Crystal  Symmetry  Theory  Result
Ag5BaSe4  #71  r2SCAN+rVV10  σ_abs/V for a small spherical nanoparticle in water at λ = 400–700 nm 7.4 μm²/μm³; σ_abs/V for a small spherical nanoparticle in water at λ = 700–1350 nm 12 μm²/μm³
RhZnNaF6  #163  r²SCAN  absolute value of eQV_zz/h at the zinc nucleus 6.52 MHz; highest zero-field quadrupole resonance frequency of the Zn nuclei 1.96 MHz; principal EFG component V_zz at the Rh site -2.59 ×10²¹ V/m²; asymmetry parameter of the electric field gradient at Rh 0.00; principal EFG component V_zz at the F site 12.6 ×10²¹ V/m²; asymmetry parameter of the electric field gradient at F 0.75
Y2CoRuSi2  P-4m2  r²SCAN  imaginary part of the interband dielectric function at 3 eV 8.5; imaginary part of the interband dielectric function at 5 eV 8.6
AlAu5Pd6  #65  r²SCAN  optical reflectivity R at 450 nm 54 %; optical reflectivity R at 550 nm 59 %; optical reflectivity R at 633 nm 62 %; optical reflectivity R at 650 nm 63 %
SrH4P2O8  #1  r2SCAN+rVV10  shortest H–O distance 0.98 angstrom; shortest P–O distance 1.50 angstrom; shortest Sr–O distance 2.49 angstrom
Ca5MgSe6  C2/m  r2SCAN+rVV10  electron density-of-states effective mass 1.0 m₀; effective DOS N_c (T = 300 K) 2.5e+19 cm⁻³; energy separation between the two lowest conduction bands 0.62 eV; hole mass 0.81 m₀; hole density-of-states effective mass 1.3 m₀; effective density of states at the valence band edge at 300 K 3.8e+19 cm⁻³
Mg4Rh2GaAl  P-6m2  r²SCAN  ρλ along the worst axis 15.5 ×10⁻¹⁶ Ω m²
TiMnRhGa  I-4m2  r²SCAN  cell volume per atom 14.3 Å³/atom
Ac2MgMoO6  P-1  r2SCAN+U  cell volume per atom 13.2 Å³/atom
FeUSi  #62  r²SCAN  average imaginary part of the interband relative permittivity (800–2500 nm) 42
PtScAs  #216  r²SCAN  shortest Pt–As distance 2.65 angstrom; shortest Sc–Pt distance 2.65 angstrom
ZrTaP3O12  #161  r²SCAN  energy above the convex hull 0.0 meV/atom; cohesive energy (E_coh) 6.25 eV per atom; theoretical density 3.67 g/cm³; SOC-corrected formation energy -2.848 eV per atom
CuCaN  #15  r2SCAN shifted to the HSE06 gap  n_∞ 2.83; clamped-ion dielectric permittivity ε(∞) 8.00; n(589 nm) 3.39; static electronic birefringence 0.462; refractive-index anisotropy at 589 nm 0.336; direct absorption onset at α = 1 μm⁻¹ 1.51 eV
Na6O5PBr  #216  r²SCAN  calculated E_g (direct) 3.06 eV
Rh3MgCa2As4  #115  r²SCAN  ΔE_f -0.82 eV per atom
GaPt14Pd  #38  r²SCAN  g(E_F) 1.52 per eV per atom
Al2Mn3Si3  #2  r²SCAN  average partial charge on manganese by Bader partitioning -0.65 e; average partial charge on aluminum by Bader partitioning 1.72 e; average partial charge on silicon by Bader partitioning -0.49 e
Mn8BaO16  #13  r2SCAN+U  valence-band hole effective mass at an angle of 7° to the reciprocal axis a* 13 m₀; hole effective mass at 7° from the c axis 17 m₀; b-axis hole effective mass 17 m₀
InTl3Cl6  #84  r2SCAN+rVV10  principal EFG component V_zz at the In site -1.13 ×10²¹ V/m²; asymmetry parameter of the electric field gradient at In 0.03; absolute value of eQV_zz/h at the indium nucleus 21.1 MHz; highest zero-field quadrupole resonance frequency of the In nuclei 3.52 MHz
FeTeBr7  P1  r2SCAN+U+rVV10  electron effective mass m* 24.00 m₀
ThMnNa2Se4  #10  r2SCAN+rVV10  effective mass of electrons in the [101] direction 0.58 m₀; electron effective mass m_e* along the b direction 0.61 m₀; electron effective mass along an axis tilted 2 degrees from [10−1] 6.0 m₀
Ga2BaGe2O8  #14  r²SCAN  principal EFG component V_zz at the Ba site 8.18 ×10²¹ V/m²; asymmetry parameter of the electric field gradient at Ba 0.57; absolute value of eQV_zz/h at the barium nucleus 46.7 MHz; highest zero-field quadrupole resonance frequency of the Ba nuclei 24.6 MHz
La2Co2Ga2C  C2/m  r²SCAN  g(E_F) 0.46 per eV per atom
SnSr4S5  #79  r2SCAN+rVV10  ΔE_f -2.07 eV per atom